CaPd2Sn [Pna21], (100) surface, 7.5 Å film / HSE06 (remark: doubtful: it includes the strain energy of another functional's geometry) / surface formation energy 1.0 J m-2
ZrPtGa2 [Pnma], (001)-oriented surface, 19.7-Å-thick slab / vdW-DF3-opt2 (remark: doubtful: it includes the strain energy of another functional's geometry) / surface formation energy 2.0 J m-2
HgSnS [P3m1], (11-20)-oriented surface, 3.9-Å-thick slab / HSE06 (remark: doubtful: it includes the strain energy of another functional's geometry) / surface formation energy 0.1 J m-2
Rh2AgZn3 [Cmmm], (010) surface, 12.7 Å film / HSE06 (remark: doubtful: it includes the strain energy of another functional's geometry) / surface formation energy 1.7 J m-2
Ni2AgAl3 [P3m1], (11-20)-oriented surface, 4.2-Å-thick slab / GGA-PBEsol / surface formation energy 1.6 J m-2
Cu5Ge [C2/m], (100)-oriented surface, 15.3-Å-thick slab / SG4 (remark: doubtful: it includes the strain energy of another functional's geometry) / surface formation energy 1.7 J m-2
PbSn2S2Se [Cmc21], (100) surface, 11.3 Å film / LDA (remark: doubtful: it includes the strain energy of another functional's geometry) / surface formation energy 0.2 J m-2
NaLiZnSe2 [C2/m], (010)-oriented surface, 8.1-Å-thick slab / SevenNet-0 (machine-learned potential) / surface formation energy 0.4 J m-2
LaPd5Ag2 [I4/mmm], (100)-oriented surface, 8.3-Å-thick slab / MACE-MPA-0 (machine-learned potential) / surface formation energy 1.1 J m-2
Mg2Si [Pnma], (010)-oriented surface, 6.3-Å-thick slab / LDA (remark: doubtful: it includes the strain energy of another functional's geometry) / surface formation energy 1.1 J m-2
W2Mo3 [I4/mmm], (110) surface, 6.7 Å film / GGA-PBEsol / surface formation energy 3.4 J m-2
Mg2HgZnS4 [I-42m], (100)-oriented surface, 5.7-Å-thick slab / HSE06 / surface formation energy 0.9 J m-2
UWC2 [Pnma], (001)-oriented surface, 5.5-Å-thick slab / LDA+SOC (remark: doubtful: it includes the strain energy of another functional's geometry) / surface formation energy 3.5 J m-2
Sr2CaBN3 [P4/mmm], (110)-oriented surface, 13.0-Å-thick slab / r²SCAN / surface formation energy 0.6 J m-2
Sc5ZrRh6 [Cmmm], (010)-oriented surface, 13.5-Å-thick slab / HSE06 (remark: doubtful: it includes the strain energy of another functional's geometry) / surface formation energy 1.7 J m-2
ScIrCoSn [F-43m], (110)-oriented surface, 6.7-Å-thick slab / SevenNet-l3i5 (machine-learned potential) / surface formation energy 1.1 J m-2
Cs2PbBr4 [C2/m], (100)-oriented surface, 6.2-Å-thick slab / LDA (remark: doubtful: it includes the strain energy of another functional's geometry) / surface formation energy 0.2 J m-2
Zr2ZnN [R-3m], (11-20)-oriented surface, 6.5-Å-thick slab / HISS+SOC (remark: doubtful: it includes the strain energy of another functional's geometry) / surface formation energy 2.0 J m-2
Y3CuAl5 [P-62m], (10-10)-oriented surface, 6.0-Å-thick slab / r2SCAN+D3(BJ)-ATM / surface formation energy 1.6 J m-2
MnCuGa [P-62m], (10-10)-oriented surface, 20.1-Å-thick slab / HSE06 (remark: doubtful: it includes the strain energy of another functional's geometry) / surface formation energy 1.1 J m-2
NbRuCu [I4mm], (110)-oriented surface, 6.8-Å-thick slab / r2SCAN+D3(BJ)-ATM / surface formation energy 2.4 J m-2
Pb4CdS5 [I4], (110) surface, 12.9 Å film / r2SCAN+rVV10+SOC (remark: doubtful: it includes the strain energy of another functional's geometry) / surface formation energy 0.4 J m-2
FeCo3 [P-3m1], (10-10)-oriented surface, 6.4-Å-thick slab / GGA-PBEsol / surface formation energy 2.9 J m-2
Co2PtCu2 [Immm], (110)-oriented surface, 8.4-Å-thick slab / GGA-PBEsol / surface formation energy 1.9 J m-2
CaHfV2O8 [I-4m2], (100)-oriented surface, 7.0-Å-thick slab / GGA-PBEsol / surface formation energy 0.5 J m-2
Mg3CuAl3Ge2 [P-62m], (10-10)-oriented surface, 5.8-Å-thick slab / AM05 (remark: doubtful: it includes the strain energy of another functional's geometry) / surface formation energy 1.1 J m-2
Nb3WMo2 [Cm], (010)-oriented surface, 4.8-Å-thick slab / GGA-PBEsol / surface formation energy 3.3 J m-2
MgPbSe2 [C2/m], (100)-oriented surface, 4.0-Å-thick slab / r²SCAN / surface formation energy 0.3 J m-2
MgZn4S3Te2 [R3m], (11-20)-oriented surface, 4.0-Å-thick slab / HSE03 (remark: doubtful: it includes the strain energy of another functional's geometry) / surface formation energy 0.2 J m-2
LaTa2Fe3 [P4/mmm], (110)-oriented surface, 6.4-Å-thick slab / optPBE-vdW (remark: doubtful: it includes the strain energy of another functional's geometry) / surface formation energy 1.8 J m-2
IrCo3Ni [R3m], (11-20) surface, 3.8 Å film / LDA (remark: doubtful: it includes the strain energy of another functional's geometry) / surface formation energy 3.4 J m-2
HfTaNiSi2 [C2/m], (010)-oriented surface, 3.8-Å-thick slab / r²SCAN / surface formation energy 2.5 J m-2